DFT results

With HSE06, we obtain for PdNiAuIn (Pmmm) (-1% biaxial strain in the (001) plane) a volume per atom of 15.4 Å³/atom.
With r²SCAN, we obtain for Rb2HgGeSe4 (I-42m) (-1% biaxial strain in the (100) plane) a unit cell dimension c of 6.923 Å, a volumetric mass density of 5.305 g/cm^3, a mean distance to the closest neighbouring atom of 2.693 Å, a shortest bond length from Hg to its first coordination sphere of 2.714 Å, a maximum distance from Hg to its first-shell neighbors of 2.714 Å and a strain perpendicular to the (100) plane of 0.600 %.
With r²SCAN+rVV10, we obtain for Sr2CuO2Se (P4/mmm) a volume per atom of 17.5 Å³/atom.
With SevenNet-l3i5 (machine-learned potential), we obtain for SrRuFeB2 (I-4m2) a formation enthalpy of -0.22 eV atom⁻¹.
With optB86b-vdW, we obtain for SrLuCo4Ge4 (Cmmm) a DOS within ~0.4 eV of E_F of 0.675 states/eV per atom.
With LDA, we obtain for Mg2CdIr9 (Imm2) a DOS within ~0.4 eV of E_F of 0.613 states/eV per atom.
Calculations on NbW3O8 (R3m) with rVV10 yield a volume per atom of 11.9 Å³/atom.
With PBEsol, we obtain for Ti3NbCu2 (P4/mmm) a DOS within ~0.2 eV of E_F of 1.481 states/eV per atom, an elastic stiffness c11 of 148.4 GPa, an elastic stiffness c12 of 151.9 GPa, an elastic stiffness c13 of 130.0 GPa, an elastic stiffness c33 of 133.3 GPa and an elastic stiffness c44 of 61.51 GPa.